## Pt3Si in C2/m, Sb substituting for Si, 1 in 8
r²SCAN+SOC results
electronic DOS in a window of about ±0.4 eV centered on the Fermi energy: 0.307 states/eV per atom

## rock-salt ZrN in Fm-3m
LDA results
electronic DOS in a window of about ±0.4 eV centered on the Fermi energy: 0.319 states/eV per atom

## trigonal K2PtC6N6 in #162, Ga substitutional on C, on 1 of 18 sublattice sites
HSE12 results
remark: doubtful
theoretical largest energy gap near the Fermi level: 3.091 eV

## Rh3Pt in Pm-3m, Au substituting for Rh, 1 in 24
LDA results
remark: doubtful: it includes the strain energy of another functional's geometry
substitutional energy: 0.62 eV

## UReB3 in P63/mmc, Zr substituting for U, 1 in 6
HISS results
electronic DOS in a window of about ±0.4 eV centered on the Fermi energy: 0.153 states/eV per atom

## CrNi7 in Fm-3m, neutral Cr vacancy, 32-atom cell, Ni-rich
PET-OMat-S (machine-learned potential) results
formation energy E_f: 1.23 eV

## tetragonal MgIn2Ga9 in #123, Pb substitutional on In, on 1 of 8 sublattice sites
PBEsol results
remark: doubtful
substitutional energy: 0.21 eV

## monoclinic Mg4Ga2BiSbN8 in #6
PET-OMAD-S+D3(BJ) (machine-learned potential) results
atomic volume: 13.0 Å3/atom

## Mg8Bi in I4/mmm, neutral Mg vacancy (next to 2 Bi and 10 Mg), 72-atom cell, Mg-rich
optB86b-vdW results
remark: doubtful: it includes the strain energy of another functional's geometry
formation energy E_f: 0.58 eV

## orthorhombic Cd3Zn2SeTe4 (010) in #44, d_slab = 8.8 Å
PBEsol results
surface energy per unit area: 0.30 J/m2

## monoclinic TeSe2 in #12, 2D sheet, N = 4 layers
HSE06+D3 results
cleavage energy: 0.24 J/m2

## monoclinic HfSnS2Te2 in #8, neutral Sn vacancy (next to 4 S and 2 Te), 36-atom host supercell
r2SCAN results
remark: doubtful: a reported test of magnetic order or of stability may not show what is said of it
maximum host-atom displacement: 1.323 Å

## orthorhombic NiCo2Ge2 in #51, As substitutional on Ge (9-fold site), on 1 of 12 sublattice sites
r2SCAN results
a: 4.919 Å
b-axis length: 3.779 Å
c-axis lattice parameter: 6.588 Å
average nearest-neighbor distance at the 9-coordinate dopant site: 2.470 Å
volumetric strain based on volume per atom: 0.090 %

## tetragonal La2SbTe3 in #129, neutral Te vacancy (site 3 of 3), pure-element reservoirs, 24-atom supercell
r2SCAN results
remark: doubtful
formation energy E_f: 3.18 eV

## orthorhombic ScBiO3 (100) in #62, d_slab = 8.8 Å
HSE06 results
theoretical band-gap energy: 3.19 eV

## Ti4Mo in I4/m, (101) surface, 8.7 Å film
PET-OMat-S (machine-learned potential) results
surface energy per unit area: 2.04 J/m2

## Rb2PdBr3I in Amm2
PET-MAD-S 1.6+D3(BJ) (machine-learned potential) results
Debye temperature ΘD from the average sound velocity: 137.7 K

## tetragonal AgZn2InS4 in #121, As substitutional on S, on 1 of 16 sublattice sites
vdW-DF-C09 results
theoretical largest energy gap near the Fermi level: 0.669 eV
theoretical electronic gap between occupied and empty levels: 0.000 eV
lab value: undoped Ag0.5In0.5ZnS2 (alloy): optical gap 1.95 eV (solid solution of ZnS and AgInS2)

## Zr2Si2TeS in P4mm
LDA (VWN) results
theoretical band-gap energy: 0.00 eV

## SrV3O7 in Pmmn, Au substituting for V (10-fold site), 8.33% Au
HSE06 results
remark: doubtful
theoretical largest energy gap near the Fermi level: 0.917 eV
theoretical electronic gap between occupied and empty levels: 0.917 eV
M_tot per cell: 6 Bohr magnetons
maximum spin magnetic moment on a single atom: 1.036 Bohr magnetons

## cubic Ta3V (110) in #225, d_slab = 6.8 Å
LDA results
electron work function: 4.57 eV

## K2Se5 in C2/m, (010) surface, 12.4 Å film
LDA results
E_vac − E_CBM: 3.83 eV

## tetragonal Ca2Pt4Al3Si in #115, neutral Al on the Pt site (site 1 of 3), pure-element reservoirs, 30-atom supercell
PET-MAD-S 1.6 (machine-learned potential) results
formation energy E_f: 1.73 eV

## Hf3TiS4Se4 in P-3m1, neutral Hf interstitial, 36-atom cell
optB88-vdW results
theoretical electronic gap between occupied and empty levels: 0.000 eV

## tetragonal ZrPd4Zn5 in #123
PBEsol results
ΔHf: -0.51 eV per atom

## orthorhombic RbTe in #55, Ba substitutional on Rb, on 1 of 16 sublattice sites
r2SCAN results
a: 5.926 Å
b-axis length: 11.22 Å
c-axis lattice parameter: 4.828 Å
average nearest-neighbor distance at the 11-coordinate dopant site: 3.753 Å
volumetric strain based on volume per atom: -0.406 %

## tetragonal YLuNi8Cd2 in #115
PBEsol results
theoretical band-gap energy: 0.00 eV

## Cu4GaP10 in R3m, neutral Cu interstitial, 30-atom cell, from the pure elements
HSE06 results
remark: doubtful: it includes the strain energy of another functional's geometry
formation energy E_f: -0.35 eV

## tetragonal Nb5In (110) in #123, d_slab = 4.8 Å
HSEsol+SOC results
electron work function: 4.60 eV

## trigonal FeNiTe in #164, 2D sheet, N = 2 layers
r²SCAN+rVV10 results
remark: doubtful: differences from other cells or methods may come from unequal k-meshes, smearings or other settings
magnetic moment: 1.11 μ_B/atom

## WMoSSe3 in P-6m2, Sb substituting for Mo, 1 in 6
rVV10 results
remark: doubtful
M_tot per cell: 0.360 Bohr magnetons
maximum spin magnetic moment on a single atom: 0.138 Bohr magnetons

## tetragonal Ba2Ga7Sn in #115, neutral Ga vacancy (site 3 of 5), 30-atom host supercell
HSE06 results
electronic DOS in a window of about ±0.4 eV centered on the Fermi energy: 0.267 states/eV per atom